DFT results

Within r2SCAN+U, the barium neodymium manganese oxide Ba5Nd8Mn4O21 (space group I4/m) is found to have a m_h* (ab plane) of 22 m_e and a hole effective mass along [001] of 13 m_e.